CaOBr, Se substituting for Br in a sheet, on 1 of 8 sublattice sites
functional: DFT-PBEsol
remark: doubtful
work function φ: 6.74 eV

SrAg<sub>2</sub>GaS<sub>4</sub>, (100) thin film, ca. 10 Å thick, in the ordered crystal's own setting, outermost S sites occupied by Se
functional: DFT-r2SCAN
work function φ: 6.17 eV